DFT results

Crystal  Space group  Case  experiment  Method  Remark  Result
Au3Cu5  Cmmm  -  -  LDA  -  electronic DOS in a window of about ±0.4 eV centered on the Fermi energy 0.288 states/eV per atom
MnP-type ZrTe  #62  -  -  LDA  doubtful: it includes the strain energy of another functional's geometry  formation energy -0.98 eV per atom
LiAgAl2  #123  -  -  GGA-PBEsol  without LO-TO splitting  maximum zone-center phonon frequency (no LO-TO splitting) 400 cm-1
Mg3Y2O6  #160  -  -  LDA  doubtful: it includes the strain energy of another functional's geometry  formation energy -3.29 eV per atom
Cu2MnSnTeSe3  #8  -  -  LDA  -  magnetization M 0.60 μ_B/atom
TaHfV2N4  #25  -  -  optPBE-vdW  -  volume per atom 10.2 Å³/atom
SeP2O6F2  #147  -  -  SevenNet-l3i5+D3(BJ) (machine-learned potential)  -  volume per atom 13.4 Å³/atom
Cd3Zn4Se7  R3m  -  -  r²SCAN+rVV10  -  volume per atom 24.9 Å³/atom
CuInGeO4  #82  -  -  r²SCAN  -  formation energy -1.35 eV per atom
A15 Cr3Ge  -  -  band gap 0 eV (A15, a metal, no gap)  HSE06  -  calculated E_g 0.00 eV
BaIr2O6  #162  -  -  MACE-MPA-0 (machine-learned potential)  -  volume per atom 15.9 Å³/atom
SrPdAg4  #187  -  -  PET-OMat-S (machine-learned potential)  -  K_0 69 GPa
LuBiO3  #148  at 6 GPa  -  r²SCAN  -  a-axis length 5.869 Å; c-axis length 14.09 Å; mass per unit volume 10.24 g/cm^3; avg. NN distance r_NN 2.182 Å; minimum distance from Lu to its nearest neighbors 2.165 Å; longest Lu–neighbour distance in the first coordination sphere 2.272 Å
CuAgB2Se4  #2  -  -  PET-OMat-S (machine-learned potential)  doubtful: the cell and its end members may not have kept one structure  E_mix (ref. CuBSe2 and AgBSe2, both C2/m) 2.551 meV/atom
Ta8Al  #139  -  -  PET-OMAD-S (machine-learned potential)  -  isotropic shear modulus μ (Hill approximation) 37.66 GPa; VRH Young's modulus 105.5 GPa; elastic tensor component C11 200.2 GPa; elastic tensor component C12 177.8 GPa; elastic tensor component C13 152.7 GPa; elastic tensor component C33 223.1 GPa
WNi2Pt2  #12  -  -  BEEF-vdW  -  formation energy -0.20 eV per atom